{"compound": "RbLaO2", "space_group": "R-3m", "system": "(11-20) surface, 3.8 Å film", "method": "GGA-PBE", "mean distance to the nearest neighbour [Å]": 2.331, "distance between the film's outermost nuclei [Å]": 2.152, "shortest distance between two atoms [Å]": 2.191}
{"compound": "LiSr3CaGaAs4", "space_group": "Cm, #8", "method": "PET-OMat-S (machine-learned potential)", "energy of formation [eV/atom]": -1.00}
{"compound": "NbN (niobium nitride)", "space_group": "I4_1md, #109", "system": "(110) slab, 4.1 Å thick layer", "method": "r²SCAN", "mean distance to the nearest neighbour [Å]": 2.082, "distance between the film's outermost nuclei [Å]": 2.872, "shortest distance between two atoms [Å]": 2.050}
{"compound": "(001) cubic sodium thioantimonate surface", "system": "17.8 Å thick layer", "method": "SevenNet-l3i5+D3(BJ) (machine-learned potential)", "surface energy [J/m2]": 0.42}